crystal, symmetry, theory, volume [Å³ per atom]
ZrAuIn, P63mc, r²SCAN, 21.1
TiAl₁₂ intermetallic, "Im-3, cubic", r²SCAN, 16.9
Ta₂Nb₂Mn intermetallic, "I4/mmm, tetragonal", r²SCAN, 16.4
lithium magnesium chromium oxide (LiMgCrO₄), "Cmcm, orthorhombic", r2SCAN+U, 10.5